compound, space group, theory, result
RhYZn2, "Cmcm, No. 63", r2SCAN meta-GGA, ⟨V_Bader⟩(Y) 15.5 Å³; ⟨V_Bader⟩(Rh) 22.0 Å³; ⟨V_Bader⟩(Zn) 16.8 Å³
F7Hg3Tl, "C2/m, No. 12", r2SCAN meta-GGA, ⟨V_Bader⟩(Tl) 27.4 Å³; ⟨V_Bader⟩(Hg) 18.2 Å³; ⟨V_Bader⟩(F) 13.9 Å³
CuF7P, "Imma, No. 74", r2SCAN+U, ⟨V_Bader⟩(Cu) 9.0 Å³; ⟨V_Bader⟩(P) 2.2 Å³; ⟨V_Bader⟩(F) 13.7 Å³
Br8CsHgIn2, "R-3, No. 148", r2SCAN+rVV10, ⟨V_Bader⟩(Cs) 40.5 Å³; ⟨V_Bader⟩(Hg) 28.7 Å³; ⟨V_Bader⟩(In) 19.3 Å³; ⟨V_Bader⟩(Br) 39.4 Å³
hanawaltite (Cl2Hg7O3), -, r2SCAN meta-GGA, ⟨V_Bader⟩(Hg) 25.1 Å³; ⟨V_Bader⟩(O) 12.7 Å³; ⟨V_Bader⟩(Cl) 29.4 Å³
As2KNiV, "I-4m2, No. 119", r2SCAN meta-GGA, ⟨V_Bader⟩(K) 20.7 Å³; ⟨V_Bader⟩(V) 11.1 Å³; ⟨V_Bader⟩(Ni) 14.6 Å³; ⟨V_Bader⟩(As) 29.2 Å³
Cs4H10Mg3, "Cmce, No. 64", r2SCAN meta-GGA, ⟨V_Bader⟩(Cs) 37.5 Å³; ⟨V_Bader⟩(Mg) 6.0 Å³; ⟨V_Bader⟩(H) 14.6 Å³
K3CaHAs2O8, C2/m, r2SCAN meta-GGA, ⟨V_Bader⟩(K) 19.5 Å³; ⟨V_Bader⟩(Ca) 11.7 Å³; ⟨V_Bader⟩(H) 1.2 Å³; ⟨V_Bader⟩(As) 7.8 Å³; ⟨V_Bader⟩(O) 17.5 Å³
Bi2GaIn4, "Cmmm, No. 65", r2SCAN+rVV10, ⟨V_Bader⟩(In) 25.7 Å³; ⟨V_Bader⟩(Ga) 21.6 Å³; ⟨V_Bader⟩(Bi) 34.5 Å³
Ga2In5Mg12, "C2/m, No. 12", r2SCAN meta-GGA, ⟨V_Bader⟩(Mg) 10.2 Å³; ⟨V_Bader⟩(In) 42.0 Å³; ⟨V_Bader⟩(Ga) 46.4 Å³
CaMg3Pd2, "P6/mmm, No. 191", r2SCAN meta-GGA, ⟨V_Bader⟩(Ca) 16.4 Å³; ⟨V_Bader⟩(Mg) 9.2 Å³; ⟨V_Bader⟩(Pd) 40.6 Å³
Ag2K2SnTe4, "Fmm2, No. 42", r2SCAN+rVV10, ⟨V_Bader⟩(K) 21.9 Å³; ⟨V_Bader⟩(Ag) 22.5 Å³; ⟨V_Bader⟩(Sn) 24.2 Å³; ⟨V_Bader⟩(Te) 42.9 Å³